compound & symmetry & case & expt. & functional & remark & result \\
\hline
C2 Cr1 Ti1 & R$\bar{3}$m, #166 & (11$\bar{2}$0) surface plane, 4.4-Å-thick slab & - & DFT (PBEsol) & - & workfunction 4.4 eV \\
Se8 Ta2 Ti1 V1 & C2/m, #12 & - & - & DFT (PBE) & - & calculated band gap 0.0 eV \\
S1 Se1 Sn1 & Cm, #8 & atomically thin sheet, 1 monolayer & - & PBE+D3(BJ) & doubtful & VBM depth below vacuum 6.1 eV \\
ordered Ge$_{0.625}$Sn$_{0.375}$ & Pm, #6 & - & - & r2SCAN meta-GGA & - & density of electronic states g(E) within roughly 0.4 eV on either side of the Fermi level 0.060 states/eV per atom \\
Bi1 Sb3 Te6 & Pm, #6 & atomically thin sheet, 1 monolayer & - & PBE+D3(BJ) & - & VBM depth below vacuum 5.0 eV \\
WMoO6 & P4mm & V substituting for Mo, 1 in 4 & - & r2SCAN meta-GGA & doubtful: it includes the strain energy of another functional's geometry & substitution energy 0.8 eV \\
Al5 Ni2 & R$\bar{3}$m, #166 & (11$\bar{2}$0) surface plane, 7.0-Å-thick slab & - & revPBE & - & workfunction 3.9 eV \\
Bi2 Sb2 Se3 Te3 & C2/m, #12 & atomically thin sheet, 1 monolayer & - & PBE+D3(BJ) & - & average nearest-neighbor distance 2.897 Å; thickness t measured between outermost atomic centres 7.273 Å; lattice parameter along the a axis 4.179 Å; b-axis length 7.243 Å \\
tetragonal AgGaS$_{2}$ & - & (110) surface plane, 10.0-Å-thick slab & bulk AgGaS2 (chalcopyrite, I-42d): band gap 2.75 eV & PBE0@PBE & - & calculated band gap 3.6 eV \\
rock-salt BaO & Fm$\bar{3}$m, #225 & (001) surface plane, 13.7-Å-thick slab & BaO (Fm-3m): ionisation energy 5 eV (photoemission threshold) & HSE06@PBE & - & VBM depth below vacuum 4.3 eV \\
corundum-type In$_{2}$O$_{3}$ & - & neutral In monovacancy (V$_\text{In}$), supercell size: 30 atoms & - & DFT (PBE) & - & total spin moment per cell 3 μ_B; largest atomic spin magnetic moment 0.481 μ_B \\
ordered NiGe$_{0.5}$Si$_{0.5}$ & Pmc2$_{1}$, #26 & (010) surface plane, 17.0-Å-thick slab & - & DFT (PBEsol) & - & workfunction 4.4 eV \\
MoReSe4 & Cm & sheet, 1 layer & - & PBE+D3(BJ) & - & ΔH$_{f}$ -0.3 eV atom⁻¹ \\
Hf1 Pt1 S1 Se3 & Cm, #8 & atomically thin sheet, 2 layers thick & - & PBE+D3(BJ) & - & CBM effective mass 0.40 m₀ \\
fcc Cu & - & (001) surface plane, 14.3-Å-thick slab & Cu (Fm-3m): mean surface energy 1.65 J/m² (solid-vapour) & r²SCAN+rVV10 & - & surface formation energy 2.1 J/m^2 \\
As1 Br1 Cd2 & P3m1, #156 & (11$\bar{2}$0) surface plane, 4.2-Å-thick slab & - & DFT (PBEsol) & - & average nearest-neighbor distance 2.644 Å; vertical distance between the film's topmost and bottommost nuclei 2.702 Å; smallest interatomic separation 2.624 Å \\
Be1 Se1 Te1 Zn1 & P3m1, #156 & - & - & HSE06@PBE & - & calculated band gap 2.1 eV \\
Co3 Fe1 & P4/mmm, #123 & (110) surface plane, 7.1-Å-thick slab & - & CHGNet 0.3.0 (machine-learned potential) & - & surface formation energy 1.5 J/m^2 \\
ordered Sn$_{0.5}$Si$_{0.5}$O$_{2}$ & I$\bar{4}$, #82 & (100) surface plane, 5.3-Å-thick slab & - & DFT (PBE) & - & average nearest-neighbor distance 1.717 Å; vertical distance between the film's topmost and bottommost nuclei 2.576 Å; smallest interatomic separation 1.665 Å \\
Al1 Ga6 In1 P8 & Pm, #6 & - & - & RPBE & - & volume 22 Å³/atom \\
SiGe & R-3m & (11-20) surface, 9.9 Å film, hydrogen-capped & - & SevenNet-0 (machine-learned potential) & - & surface energy referenced to the bulk and molecular H$_{2}$ 0.117 J/m^2 \\
rock-salt TiN & Fm-3m & neutral Ti vacancy, 32-atom cell & - & DFT (PBE) & - & mean outward displacement of first-shell atoms from the defect site 0.040 Å; maximum host-atom displacement 0.062 Å \\
Hf2TiWSi8 & C222 & neutral C interstitial, 24-atom cell & - & DFT-LDA & - & density of electronic states g(E) within roughly 0.4 eV on either side of the Fermi level 0.320 states/eV per atom \\
Bi2 Ge1 Se2 Te2 & R$\bar{3}$m, #166 & (10$\bar{1}$1) surface plane, 7.1-Å-thick slab & - & DFT (PBEsol) & - & density of electronic states g(E) within roughly 0.2 eV on either side of the Fermi level 0.437 states/eV per atom \\
Ge1 O8 Si1 Sn2 & Pmmm, #47 & - & - & r2SCAN meta-GGA & - & mean nearest-neighbour (NN) distance of silicon for a coordination number of 6 1.878 Å \\
B2 VMn & - & (110) surface plane, 6.0-Å-thick slab & - & revPBE & doubtful: it includes the strain energy of another functional's geometry & surface formation energy 3.0 J/m^2 \\
wurtzite InN & - & (11$\bar{2}$0) surface plane, 5.4-Å-thick slab & - & PBEsol+D3 & - & VBM depth below vacuum 5.1 eV \\
Sr2FeH6 & Fm-3m & (111) surface, 4.3 Å film & - & DFT (PBE) & doubtful & VBM depth below vacuum 2.3 eV \\
NaNbSeS & P-6m2 & (11-20) surface, 6.8 Å film & - & DFT-LDA & - & electron affinity (EA) 3.6 eV \\
N3 Ti2 Zr1 & P$\bar{3}$m1, #164 & (10$\bar{1}$0) surface plane, 5.3-Å-thick slab & - & DFT (PBEsol) & doubtful: the average over energy may be far from the value at the Fermi level itself, and can even change the other way & density of electronic states g(E) within roughly 0.2 eV on either side of the Fermi level 0.568 states/eV per atom \\
Mo3 Nb2 & C2/m, #12 & (100) surface plane, 6.5-Å-thick slab & - & r2SCAN meta-GGA & - & density of electronic states g(E) within roughly 0.2 eV on either side of the Fermi level 1.119 states/eV per atom \\
bronze-phase TiO$_{2}$ & - & (001) surface plane, 6.3-Å-thick slab & TiO2 (rutile, P42/mnm): mean surface energy 2.2 J/m² (calorimetry) & Buckingham (force field) & - & surface formation energy 1.0 J/m^2 \\